Formula  Case  Theory  Remark  Minimum vacancy–scandium separation after structural relaxation [Å]  Minimum vacancy–aluminum separation after structural relaxation [Å]
w-Al₀.₆₇Sc₀.₃₃N(0001) capacitor (Mo(110) electrodes, shorted, V = 0)  8 cation planes thick, ordered alloy with zigzag chains of the rarer cation, bcc Mo strained to fit the film, abrupt single-domain model, polarized from bottom to top, with one N vacancy in the outermost layer at the top interface, one per 83 Å², neutral cell  r²SCAN+rVV10  not checked against measurements  2.31  2.05